First-principles data

1. reaction HCOOH* → HCO* + OH* on Ru(0001) precovered with 1.3 dmpd per nm², 1.59 nm² cell, dmpd: 2,4-dimethylpentadienyl: harmonic transition-state theory on r2SCAN+rVV10//rev-vdW-DF2 (remark: the same calculation in rev-vdW-DF2 missed its lab check on clean surfaces' barriers; an adsorbed state may be short-lived) log10 of the reverse rate constant in s⁻¹ at 300 °C, per site at unit coverages 5.0